Computed values

Q: What does WC give for substitutional S on the Se site (site 3 of 4) in MgPb2Se3 (P-3m1, No. 164) (1/18 substitution) (remark: doubtful: it includes the strain energy of another functional's geometry)?
A: The energy of substitution is -0.11 eV.

Q: What does DFT-HSE06 give for substitutional Se on the Te site (site 1 of 2) in Pd13Te3 (Fd-3m, No. 227) (1/6 substitution) (remark: doubtful: it includes the strain energy of another functional's geometry)?
A: The energy of substitution is 0.67 eV.

Q: What does DFT-PBEsol give for substitutional Na on the Nb site in NbW2 (Fd-3m, No. 227) (1/8 substitution)?
A: The energy of substitution is 2.71 eV.

Task: estimate the MACE-MPA-0 (machine-learned potential) result for Bi substituting for Sb in Hf5GaSb3 (P63/mcm) (1 in 12).
Answer: energy of substitution 0.95 eV

Task: estimate the BEEF-vdW result for substitutional Au on the Pb site in PbZrO3 (Imma, No. 74) (1/8 substitution) (remark: doubtful: it includes the strain energy of another functional's geometry).
Answer: energy of substitution 4.23 eV

Q: What does DFT-PBEsol give for substitutional Cu on the Pd site (11-fold site) in Pd2P (P31m, No. 157) (1/18 substitution)?
A: The energy of substitution is 0.85 eV.

Task: estimate the PET-OMat-S (machine-learned potential) result for substitutional Sb on the Te site (site 3 of 3) in monoclinic TaTe2 (C2/m, No. 12) (1/18 substitution) (remark: doubtful: it includes the strain energy of another functional's geometry).
Answer: energy of substitution 0.96 eV

Task: estimate the DFT (LDA) result for substitutional Bi on the Te site in SbGaS2Te (Cc, No. 9) (1/6 substitution) (remark: doubtful: it includes the strain energy of another functional's geometry).
Answer: energy of substitution 0.84 eV

Q: What does DFT-r2SCAN give for substitutional Ga on the Sb site in SrAgCu2Sb2 (P-3m1, No. 164) (1/8 substitution)?
A: The energy of substitution is 0.61 eV.

Q: What does MACE-MPA-0 (machine-learned potential) give for substitutional Ge on the Ga site (site 2 of 2) in In3Ga2As4Sb (R3m, No. 160) (1/8 substitution)?
A: The energy of substitution is 1.00 eV.

Q: What does r²SCAN+SOC give for substitutional Hf on the Zr site (site 1 of 2) in ZrCo3B2 (R-3m, No. 166) (1/6 substitution)?
A: The energy of substitution is -0.13 eV.

Task: estimate the DFT (LDA) result for substitutional In on the Cd site in Cd2GeAs4 (Pnma, No. 62) (1/8 substitution) (remark: doubtful).
Answer: energy of substitution 0.29 eV

Task: estimate the r²SCAN+D3(BJ)-ATM result for substitutional Ti on the Ca site (site 1 of 3) in Ca6Si2O (P21/c, No. 14) (1/24 substitution) (remark: doubtful: it includes the strain energy of another functional's geometry).
Answer: energy of substitution 1.55 eV

Q: What does GAM give for Ge substituting for Ga (next to 4 Sb) in InGa3P2Sb2 (P-4m2) (1 in 12)?
A: The energy of substitution is 0.83 eV.

Q: What does DFT-r2SCAN give for substitutional Mo on the Sn site in rock-salt SnSe (1/16 substitution) (remark: doubtful)?
A: The energy of substitution is 1.75 eV.

Q: What does MACE-MPA-0 (machine-learned potential) give for substitutional Zn on the Al site in Y2CoAl (P4/mmm, No. 123) (1/8 substitution)?
A: The energy of substitution is 0.12 eV.

Task: estimate the HSE06+D3(BJ) result for substitutional Al on the In site (site 1 of 4) in In4Te2SeS (R3m, No. 160) (1/16 substitution) (remark: doubtful: it includes the strain energy of another functional's geometry).
Answer: energy of substitution -0.17 eV

Q: What does N12 give for substitutional Li on the Ga site (site 1 of 3) in Sr2Pd3AuGa4 (P-4m2, No. 115) (1/16 substitution) (remark: doubtful: it includes the strain energy of another functional's geometry)?
A: The energy of substitution is 0.59 eV.

Task: estimate the DFT-HSE06 result for substitutional Br on the Cl site in K2OsO2Cl4 (I4/mmm, No. 139) (1/16 substitution).
Answer: energy of substitution 0.33 eV

Q: What does r²SCAN-L give for substitutional Si on the Te site in zinc-blende HgTe (1/27 substitution) (remark: doubtful: it includes the strain energy of another functional's geometry)?
A: The energy of substitution is 1.96 eV.

Task: estimate the GAM result for W substituting for Cr in Cr3Ge (Pm-3n) (1 in 24) (remark: doubtful: it includes the strain energy of another functional's geometry).
Answer: energy of substitution 0.54 eV

Q: What does DFT-r2SCAN give for substitutional Co on the Cu site in Pt7Cu (Fm-3m, No. 225) (1/4 substitution) (remark: doubtful: it includes the strain energy of another functional's geometry)?
A: The energy of substitution is -0.08 eV.

Q: What does DFT-HSE06 give for Zr substituting for Lu (site 3 of 4) in Sr3Lu4O9 (R3) (1 in 8)?
A: The energy of substitution is 1.01 eV.

Q: What does DFT-PBEsol give for Sb substituting for Se in Pb2SnS2Se (P-3m1) (1 in 4) (remark: doubtful)?
A: The energy of substitution is 1.70 eV.